{"formula": "Al3CoZr2", "sg": "R-3m", "xc": "DFT-r2SCAN", "shear modulus [GPa]": 96, "Young's modulus [GPa]": 229}